Calculated properties

We ran HSE06 on Mg3BN3 (P4/mmm, no. 123) and found that its calculated Eg (direct) is 1.563 eV, its hole eff. mass (directional harmonic avg.) is 0.928 m₀, its shear modulus (VRH average) is 57.96 GPa, its Hill-averaged Young's modulus is 150.7 GPa, its C11 is 295.9 GPa and its C12 is 19.08 GPa.

When Cu5Ag2 (I4/mmm, no. 139) is calculated with PBEsol, the lowest optical phonon frequency at Γ (imaginary shown as negative) is 73.75 cm-1.

We ran LDA on Y2In3SbTe6 (Cm, no. 8) (remark: doubtful: the gap is so narrow that the bands may be inverted) and found that its electron effective mass is 0.34 m₀.

When GeSi4C (Imm2, no. 44) is calculated with PET-OMat-S (machine-learned potential), the Debye temperature from elastic wave velocities is 577.8 K.

We ran SCAN on ordered Sc0.5Al0.5N (P4/mmm, no. 123) (under 1.5 GPa) and found that its atomic volume is 10 Å³ per atom.

We ran LDA (VWN) on LiY2Si2 (P4/mbm, no. 127) and found that its DOS near EF (about ±0.2 eV) is 0.579 states/eV per atom.

We ran vdW-DF-C09 on Sn3NiRe2 (Cmmm, no. 65) and found that its atomic volume is 19 Å³ per atom.

When VMoTe4 (P-6m2, no. 187) (-1.5% uniaxial deformation along [1-100]) is calculated with r2SCAN+rVV10 (remark: without LO-TO splitting), the ω_max(Γ) is 308 cm-1.

When PdKRbBr4 (Pmmm, no. 47) is calculated with PET-OMAD-S+D3(BJ) (machine-learned potential), the lowest optical phonon frequency at Γ (imaginary shown as negative) is 61.24 cm-1.

We ran PBEsol on HgMg2STe2 (Imm2, no. 44) and found that its hole eff. mass (directional harmonic avg.) is 0.296 m₀, its shear modulus (VRH average) is 12.78 GPa, its Hill-averaged Young's modulus is 34.84 GPa, its Poisson's ratio (Hill) is 0.363 and its isotropic aggregate VP is 3.470 km s⁻¹.

We ran PET-MAD-S 1.6 (machine-learned potential) on Bi2ZrHfS2 (Imm2, no. 44) and found that its lowest optical phonon frequency at Γ (imaginary shown as negative) is -91.78 cm-1.

We ran LDA on Ga6AlN7 (I-4m2) and found that its electron effective mass is 0.19 m₀.

When AlIn5P4Sb2 (P3m1, no. 156) is calculated with PET-OMat-S (machine-learned potential), the enthalpy of formation is -0.2 eV per atom.

We ran rVV10 on Y3N2 (R-3m, no. 166) (remark: without LO-TO splitting) and found that its ω_max(Γ) is 421 cm-1.

When ordered Si0.5Ge0.25Sn0.25 (Fmm2, no. 42) is calculated with r2SCAN, the atomic volume is 25 Å³ per atom.

When GaNi2Pd (P4/mmm, no. 123) is calculated with rMS-RPBEl, the magnetic moment per atom is 0.2 Bohr magnetons per atom.

When Al2PBi (I-42d) (+3% uniaxial strain along [001], other dimensions held) is calculated with r2SCAN, the calculated bandgap is 1.3 eV.

When LiNaSO4 (I-4, no. 82) is calculated with MACE-MPA-0 (machine-learned potential), the K0 is 37 GPa.

We ran r2SCAN-L on RuMo2 (P-3m1, no. 164) and found that its enthalpy of formation is 0.2 eV per atom.

We ran LDA on Ga2PtRhTi2 (P-6m2, no. 187) ((0001) biaxial strain, ε = +0.8%) and found that its DOS near EF (about ±0.2 eV) is 0.579 states/eV per atom.

We ran PET-OMAD-S (machine-learned potential) on RhRu3 (Pm-3m, no. 221) and found that its K0 is 310 GPa.

We ran HISS on PtTiS2Se2 (P-3m1, no. 164) (under 1.5 GPa) (remark: doubtful) and found that its calculated bandgap is 0.4 eV.

When IrMn2Ge (P4/mmm, no. 123) is calculated with r2SCAN, the density is 11.06 g/cm³, the average nearest-neighbour interatomic distance is 2.703 Å, the a-axis lattice constant is 3.822 Å, the lattice parameter c is 3.851 Å and the average distance from the Ir site to its 12 nearest neighbors is 2.710 Å.

We ran PBEsol+DMFT on Co2TiSi (Fm-3m, no. 225) and found that its maximum long-time d-shell magnetic moment in the paramagnetic phase is 0.458 Bohr magnetons, its largest instantaneous d-shell moment m_inst is 1.423 Bohr magnetons and its quasiparticle mass enhancement 1/Z is 1.812.